Simulation summary

Calculations on ReCoB (Pnma) with r2SCAN meta-GGA yield a calculated band gap of 0.00 eV. With DFT (PBE), we obtain for CuGaSSe (Cc) (remark: doubtful: it includes the strain energy of another functional's geometry) a formation energy of -0.51 eV/atom.